Computed values

NiPd14Cu in Amm2, no. 38 by DFT-r2SCAN => mean Bader charge on nickel atoms 0.42 e, mean Bader charge on palladium atoms -0.05 e, mean Bader charge on copper atoms 0.28 e
Nb2CoB2 in P4/mbm by DFT-r2SCAN => volume-normalised absorption cross-section of a small spherical particle in water over 400–700 nm 11 μm²/μm³, volume-normalised absorption cross-section of a small spherical particle in water over 700–1350 nm 4.3 μm²/μm³
CaGeF6 in R-3, no. 148 by DFT-r2SCAN => shear modulus μ 18.0 GPa, Young's modulus 36.1 GPa, Poisson's ratio σ 0.00, volumetric mass density 3.28 g cm⁻³, K 8.5 GPa, universal anisotropic index 7.9
La3CoAg in C2/m, no. 12 by DFT-r2SCAN => minimum La–Co interatomic distance 2.57 Å, Ag–Ag nearest-neighbor distance 2.83 Å
Ta6InSb in Pm-3, no. 200 by DFT-r2SCAN => electric field gradient V_zz at Ta 7.09 ×10²¹ V/m², asymmetry parameter of the electric field gradient at Ta 0.32, magnitude of C_Q(Ta) 543 MHz, Ta NQR frequency ν_NQR (highest line) 115 MHz, electric field gradient V_zz at In 0.00 ×10²¹ V/m², electric field gradient V_zz at Sb 0.00 ×10²¹ V/m²
C24H16N2 in P-1, no. 2 by r2SCAN+rVV10 => E_form 0.08 eV per atom
Ag3AuF8 in C222, no. 21 by DFT-r2SCAN => number of electrons in occupied 4d states per Ag atom 9.5, occupied Ag 4d band center relative to the Fermi level -2.26 eV, number of electrons in occupied 5d states per Au atom 8.6, occupied Au 5d band center relative to the Fermi level -4.02 eV, number of electrons in occupied 2p states per F atom 5.6, occupied F 2p band center relative to the Fermi level -3.91 eV
CsPbPdCl6 in C2, no. 5 by r2SCAN+rVV10 => net spin moment 0.11 μ_B/atom
MoPt6In in P4/mmm, no. 123 by DFT-r2SCAN => volume-normalised absorption cross-section of a small spherical particle in water over 400–700 nm 8.7 μm²/μm³, volume-normalised absorption cross-section of a small spherical particle in water over 700–1350 nm 2.8 μm²/μm³
RaPtH6 in R-3m, no. 166 by DFT-r2SCAN => E_hull 0.0 meV/atom, cohesion energy 3.17 eV per atom, volumetric mass density 6.89 g cm⁻³, E_form (SOC) -0.530 eV per atom
NaOsAsO6 in C2, no. 5 by DFT-HSE06 => calculated band-gap energy 1.88 eV
MgNb2O4 in Pbcm by DFT-r2SCAN => dE_g/dP 8.7 meV/GPa, calculated bandgap volume deformation potential α_V -1.50 eV, calculated volume deformation potential of the minimum direct band gap -0.80 eV, K 173 GPa